DFT results

[r²SCAN] OsAl (Pm-3m), Zr migration by the vacancy mechanism, starting from Zr on Os's site and a vacancy of Os, whose lowest pair has Zr moved to Al's site: Bader charge of Zr (in the lowest state) = 1.57 e, magnetic moment of Zr (in the lowest state) = 0 μB, relaxation volume (in the lowest state) = 8.3 Å³, shortest Zr-Os distance (in the lowest state) = 2.63 Å, shortest Zr-Al distance (in the lowest state) = 2.81 Å
[r²SCAN+rVV10] polar Pca2₁ phase of ZrO₂ with 6.25 cat.% Er and compensating vacancies on 1.56% of O sites, (001) film at -2% biaxial strain, one quasi-random Zr30Er2O63 cell, lowest unconstrained path found for polarization reversal in 32 formula units (remark: not checked against measurements): switching barrier = 25.0 meV per formula unit
[r²SCAN+rVV10//rev-vdW-DF2] Al(CH₃)₃* dissociation into Al(CH₃)₂* and CH₃* on Cl-precovered Mo(321) (7.2 Cl/nm²), 1.11 nm² cell (remark: the same calculation in rev-vdW-DF2 missed its lab check on clean surfaces' barriers; an adsorbed state may be short-lived; the layer rearranges into a higher form than its reference, and a lower one may exist): activation barrier from the adsorbed reactant = 0.15 eV
[r²SCAN on HSE06 geometries] quartz (silicon dioxide) (P3₂21), substitutional C on the O site paired with an interstitial K atom, charge 0, spin 1/2, about C1 symmetry, nucleus: O with 2 Si at 1.61 to 1.62 Å, 2.78 Å from the atom with the most spin (remark: in a test radical the isotropic part was over 25% off the all-electron value): isotropic ¹⁷O hyperfine coupling a = -4.89 MHz, axial ¹⁷O hyperfine coupling b (A∥ = a + 2b) = -5.85 MHz
[r²SCAN] trimolybdenum silicide (Mo₃Si) (Pm3̄n), substitutional Sb on the Si site, rich limits set by the pure elements or spontaneous vacancies, ignoring other compounds (remark: not checked against measurements): solution energy (Mo-rich, Sb from bulk Sb) = 0.64 eV, solution energy (Si-rich, Sb from bulk Sb) = 1.96 eV
[r²SCAN] amorphous In₂O₃, O atom (bonded to 4 In; 3.61 Å from the defect) at interstitial H (charge -1; as H on metal; nearest metals In at 1.7 Å, In at 3.1 Å, In at 3.1 Å, In at 3.2 Å and In at 3.5 Å) (remark: such values missed their lab check; a learned potential made the glass; usually not the lowest form at this charge; includes a lasting rearrangement of the glass; the sign means little, as η is near 1): quadrupole coupling C_Q of ¹⁷O = -2.05 MHz, field-gradient asymmetry η = 0.95
[r²SCAN on HSE06 geometries] HfO2 (Pca21), C on O's site next to La on Hf's site, charge 0, spin 1/2, on the O site with 4 Hf at a mean 2.18 Å, about C1 symmetry, nucleus: O with 1 C at 1.41 Å and 3 Hf at 2.27 to 2.32 Å, 1.41 Å from the atom with the most spin (remark: the electron may be partly the host's own; in a test radical the isotropic part was over 25% off the all-electron value): isotropic ¹⁷O hyperfine coupling a = -25.9 MHz, axial ¹⁷O hyperfine coupling b (A∥ = a + 2b) = -20.8 MHz
[RPBE on r²SCAN geometries] Re (P63/mmc), dissolved Hf (remark: the same calculation in r2SCAN missed its lab check on differences between solutes): equilibrium activation energy of diffusion by vacancies, from its most stable site = 4.23 eV
[HSE] alpha-quartz germanium oxide (P3₁21), substitutional Mg on the Ge site, net spin 4 μB at charge +2 and 3 μB at charge +1, in a metastable form at charge +2 and +1 (remark: the same atoms are lower as another defect; such values missed their lab check): emission width at 0 K (electron capture at charge +2) = 0.44 eV
[rev-vdW-DF2//r²SCAN+rVV10] H/Si₀.₅Ge₀.₅(100)-(2×1) at a coverage of one H on each dimer atom, etch step (*Si)2(*SiH)GeH → the surface without it + GeH2(g) (GeH2 leaving, with its neighbour's H), at the Ge that starts bonded to H at 1.54, Si at 2.40, Si at 2.41 and Si at 2.44 Å, whose 2.41 Å bond breaks, whose 2.40 Å bond breaks, whose 2.44 Å bond breaks, 1.22 nm² cell (remark: r2SCAN+rVV10 missed its lab check on desorption; for the first to leave a perfect terrace; one random arrangement of the alloy; other bonds change too): reaction energy (to the separated products) = 4.95 eV
[HSE06 on r²SCAN geometries] amorphous 1:1:2 indium-gallium-zinc oxide, In atom (neighbours O at 2.06, 2.12, 2.14 and 2.37 Å; nearest metal Zn at 2.80 Å; 1.93 Å from the defect) with the most spin in its sphere at an O vacancy with one H 3.1 Å away (charge 0; as H on metal; the missing O was bonded to 2 Ga and 1 Zn; the metals nearest to the vacant site are In at 1.9 Å, Zn at 2.2 Å, Ga at 2.7 Å, In at 3.0 Å and Ga at 3.1 Å) (remark: not checked against measurements; a learned potential made the glass; it may ionize in a larger cell; this method's Ga and In couplings were 30 to 70% too small in two measured radicals; the isotropic part lacks core polarization; this form is never the stable one in HSE06): isotropic ¹¹⁵In hyperfine coupling = 4380 MHz, principal ¹¹⁵In hyperfine value (smallest in size) = 4293 MHz, principal ¹¹⁵In hyperfine value (middle in size) = 4299 MHz, principal ¹¹⁵In hyperfine value (largest in size) = 4548 MHz
[transition-state theory with Eckart tunneling on PW6B95-D3(BJ)//ωB97X-D3(BJ)] vapour-phase ligand metathesis SiF₄ + Si(CH₃)₃(N(CH₃)₂) → SiF₃N(CH₃)₂ + SiF(CH₃)₃ (remark: not checked against measurements): log10 of the rate constant in cm³ molecule⁻¹ s⁻¹ (100 °C, high-pressure limit) = -24.4, log10 of the rate constant in cm³ molecule⁻¹ s⁻¹ (200 °C, high-pressure limit) = -22.7, log10 of the rate constant in cm³ molecule⁻¹ s⁻¹ (300 °C, high-pressure limit) = -21.5, log10 of the rate constant in cm³ molecule⁻¹ s⁻¹ (400 °C, high-pressure limit) = -20.6